Q: What does DFT (PBEsol) give for CdZn₂Se₃ [P3m1] (in the CdZn₂S₃ lattice) (remark: doubtful)?
A: The mean high-frequency relative permittivity is 7.483 and the polarization-averaged long-wavelength refractive index is 2.736.

Q: What does sX-LDA give for Ba₂SrRuO₆ [R3̄]?
A: The max. atomic spin moment ms is 1.792 Bohr magnetons.

Task: estimate the r2SCAN+SOC result for Au₅Zn₃ [P4/mmm] (remark: doubtful: it includes the strain energy of another functional's geometry).
Answer: enthalpy of formation -0.2 eV atom⁻¹

Task: estimate the SevenNet-l3i5 (machine-learned potential) result for CuAg₄ [Immm].
Answer: Hill-averaged shear modulus GH 20.98 GPa, E_VRH 58.75 GPa, Poisson's ratio (Voigt–Reuss–Hill average) 0.400, vL (polycrystal) 3.603 km/s, S-wave velocity of the polycrystalline material 1.469 km/s and Debye temperature derived from elastic moduli 192.9 K

Task: estimate the DFT (PBEsol) result for Al₂CS [P4̄m2].
Answer: mean atomic volume 15 Å3/atom

Task: estimate the DFT (PBEsol) result for Fe₃CoAl₄ [P4/mmm] (P = 4 GPa).
Answer: mean atomic volume 11 Å3/atom

Task: estimate the PET-OMAD-S (machine-learned potential) result for Sc₅P₄S [I4/mmm] (P = 9 GPa).
Answer: mean atomic volume 17 Å3/atom

Q: What does SevenNet-0 (machine-learned potential) give for VCrB₈ [Pmn2₁] (P = 8 GPa)?
A: The mean atomic volume is 7 Å3/atom.

Task: estimate the HSE06+D3(BJ) result for MnS₂ (manganese disulfide) [Fmm2].
Answer: net magnetization 1.0 Bohr magnetons per atom

Q: What does DFT (PBEsol) give for V4C2AsSe [P-6m2]?
A: The density of states N(E) averaged over approximately EF ± 0.2 eV is 0.675 states/eV per atom.

Q: What does DFT (PBEsol) give for Cu2AlGaO4 [P-6m2]?
A: The enthalpy of formation is -1.7 eV atom⁻¹.

Task: estimate the DFT (PBEsol) result for Mg3Hg4STe6 [R3m] (remark: doubtful: the gap is so narrow that the bands may be crossed or inverted).
Answer: calculated band gap 0.1 eV

Task: estimate the DFT (PBEsol) result for SrSnTeO₆ [P312] (remark: without LO-TO splitting).
Answer: ω_max(Γ) 665 1/cm

Task: estimate the HSE06 hybrid DFT result for Sc₆S₂OSe₆ [Imm2].
Answer: maximum distance from Sc to its first-shell neighbors 2.600 Å

Task: estimate the DFT (PBEsol) result for PdPt₂AgO₆ [Cmmm] (+2.4% equibiaxial strain in (001)).
Answer: mean atomic volume 12 Å3/atom

Q: What does DFT (PBEsol) give for Al₆GaP₄As₃ [R3m] (+1.6% equibiaxial strain in (0001))?
A: The harmonic mean of the directional hole effective masses is 0.283 m0, the E(ε) − E(0) is 5.768 meV atom⁻¹ and the mean in-plane stress (negative in compression) is 2.672 GPa.